{"compound": "LiBeBr₃", "space_group": "C2/c, no. 15", "method": "r2SCAN+rVV10", "mass density [g cm⁻³]": 3.75, "energy relative to competing phases [meV atom⁻¹]": 26, "cohesive energy per atom [eV per atom]": 3.35}
{"compound": "MoReO₆", "space_group": "P4/mmm, no. 123", "method": "r²SCAN", "mass density [g cm⁻³]": 5.87, "energy relative to competing phases [meV atom⁻¹]": 39, "cohesive energy per atom [eV per atom]": 5.66, "D(EF) [per eV per atom]": 0.16}
{"compound": "Na₂MgP", "space_group": "P4/nmm, no. 129", "method": "GGA-PBEsol", "mass density [g cm⁻³]": 1.69, "D(EF) [per eV per atom]": 0.14}
{"compound": "LaRhGeSi", "space_group": "Cmcm, no. 63", "method": "r²SCAN", "mass density [g cm⁻³]": 7.14, "cohesive energy per atom [eV per atom]": 5.48, "D(EF) [per eV per atom]": 0.438}
{"compound": "trisodium borate", "space_group": "P6̄2m, no. 189", "method": "r²SCAN", "mass density [g cm⁻³]": 2.73, "cohesive energy per atom [eV per atom]": 4.66}
{"compound": "AgPb₂InS₄", "space_group": "P2/m, no. 10", "method": "r2SCAN+rVV10", "mass density [g cm⁻³]": 7.01, "cohesive energy per atom [eV per atom]": 3.58, "D(EF) [per eV per atom]": 0.077}
{"compound": "KMg₄(BO₃)₃", "space_group": "P2/c, no. 13", "method": "r²SCAN", "mass density [g cm⁻³]": 2.26, "energy relative to competing phases [meV atom⁻¹]": 82, "cohesive energy per atom [eV per atom]": 5.76}
{"compound": "Rb₂Zn₂AsP", "space_group": "P6̄m2, no. 187", "method": "r²SCAN", "mass density [g cm⁻³]": 4.14, "energy relative to competing phases [meV atom⁻¹]": 7, "cohesive energy per atom [eV per atom]": 2.34}
{"compound": "Ga₃Ge₄P₃", "space_group": "Imm2, no. 44", "method": "r²SCAN", "mass density [g cm⁻³]": 4.62, "energy relative to competing phases [meV atom⁻¹]": 40, "cohesive energy per atom [eV per atom]": 3.69}
{"compound": "LiTlBeCl6", "space_group": "P1", "method": "r2SCAN+rVV10", "mass density [g cm⁻³]": 3.44, "cohesive energy per atom [eV per atom]": 3.16}
{"compound": "LiAgO", "space_group": "P6̄m2, no. 187", "method": "r²SCAN", "mass density [g cm⁻³]": 5.63, "energy relative to competing phases [meV atom⁻¹]": 105, "cohesive energy per atom [eV per atom]": 3.45}
{"compound": "Na₂PtH₅", "space_group": "P4/mmm, no. 123", "method": "r²SCAN", "mass density [g cm⁻³]": 4.35, "energy relative to competing phases [meV atom⁻¹]": 40, "cohesive energy per atom [eV per atom]": 2.84, "D(EF) [per eV per atom]": 0.05}
{"compound": "In₄As₂Se₃", "space_group": "P1, no. 1", "method": "r²SCAN", "mass density [g cm⁻³]": 5.34, "energy relative to competing phases [meV atom⁻¹]": 3, "cohesive energy per atom [eV per atom]": 3.10}
{"compound": "ZrICl4", "space_group": "C2/c", "method": "optB86b-vdW", "mass density [g cm⁻³]": 3.19, "energy relative to competing phases [meV atom⁻¹]": 30}
{"compound": "PdZr₂Se₂S₄", "space_group": "P3̄m1, no. 164", "method": "r2SCAN+rVV10", "mass density [g cm⁻³]": 4.71, "energy relative to competing phases [meV atom⁻¹]": 13, "cohesive energy per atom [eV per atom]": 5.08}
{"compound": "Tl₃(TeO₃)F", "space_group": "R3m, no. 160", "method": "r²SCAN", "mass density [g cm⁻³]": 7.88, "energy relative to competing phases [meV atom⁻¹]": 34, "cohesive energy per atom [eV per atom]": 3.42}
{"compound": "Na₃Li₄Zn₃Cl₁₃", "space_group": "P6₃, no. 173", "method": "r²SCAN", "mass density [g cm⁻³]": 2.30, "energy relative to competing phases [meV atom⁻¹]": 29, "cohesive energy per atom [eV per atom]": 3.13}
{"compound": "Li₃B₇O₁₂", "space_group": "P1̄, no. 2", "method": "r²SCAN", "mass density [g cm⁻³]": 2.32, "energy relative to competing phases [meV atom⁻¹]": -6, "cohesive energy per atom [eV per atom]": 6.33}
{"compound": "Bi₄I₃Br", "space_group": "Cmc2₁, no. 36", "method": "r2SCAN+rVV10", "mass density [g cm⁻³]": 6.92, "energy relative to competing phases [meV atom⁻¹]": 14, "cohesive energy per atom [eV per atom]": 2.38}
{"compound": "Tb₂AgZn", "space_group": "P4/mmm, no. 123", "method": "r²SCAN", "mass density [g cm⁻³]": 8.81, "energy relative to competing phases [meV atom⁻¹]": 0, "D(EF) [per eV per atom]": 0.73}
{"compound": "Zr₄P₃Te₂", "space_group": "R3m, no. 160", "method": "r2SCAN+rVV10", "mass density [g cm⁻³]": 5.94, "energy relative to competing phases [meV atom⁻¹]": 10, "cohesive energy per atom [eV per atom]": 5.80, "D(EF) [per eV per atom]": 0.35}
{"compound": "Li₆SrIr₃", "space_group": "P6̄2m, no. 189", "method": "r²SCAN", "mass density [g cm⁻³]": 5.86, "cohesive energy per atom [eV per atom]": 3.35, "D(EF) [per eV per atom]": 0.666}
{"compound": "BaAuH", "space_group": "R3̄m, no. 166", "method": "r²SCAN", "mass density [g cm⁻³]": 7.21, "cohesive energy per atom [eV per atom]": 3.24, "D(EF) [per eV per atom]": 0.057}
{"compound": "Ni₄SiP₇", "space_group": "P1, no. 1", "method": "r²SCAN", "mass density [g cm⁻³]": 4.48, "cohesive energy per atom [eV per atom]": 4.23, "D(EF) [per eV per atom]": 0.324}